Calculated properties

formula & symmetry & system & theory & result \\
\hline
CeTi2Si2Sb & P4mm, #99 & - & DFT (PBEsol) & magnetic moment per atom 0.1 μB/atom \\
3R-gallium selenide & - & ε_biax = +2% in the (0001) plane, all other strains zero & PBE+D3(BJ) & lowest optical-branch frequency at the BZ center (negative for an imaginary mode) 54.84 1/cm \\